Calculated properties

MGGAC gives the (0 1 0) surface of Ca₄PBr₅ (C2/m) (film 6.2 angstroms in thickness) an electron affinity of 2.45 eV.

r2SCAN+D3(BJ) gives a freestanding sheet of Hf₄Se₅Te₃ (Pm) (2 ML) an electron affinity of 4.98 eV.

HSE06 gives a (001) film of ScAlN2 (about 8 Å thick ({100} on the underlying cubic axes), with In for the outermost Sc) an electron affinity of 1.90 eV.

HSE06 predicts that the (1 0 0) surface of CaAg₂GeS₄ (I222) (film 6.8 angstroms in thickness) has an electron affinity of 4.15 eV.

r2SCAN gives a sheet of Sn2S3Se (C2/m) (1 layer) an electron affinity of 5.16 eV.

HSE06 gives the (11-20) surface of strontium scandium bismuth oxide (Sr₂ScBiO₆) (R-3) (film 11.6 angstroms in thickness) an electron affinity of 4.01 eV.

r2SCAN+D3(BJ) predicts that a sheet of Sn3S4Se2 (C2/m) (1 layer) has an electron affinity of 5.15 eV.

optB86b-vdW gives a freestanding sheet of W₂S₃Te (Cm) (2 ML) (remark: doubtful) an electron affinity of 5.31 eV.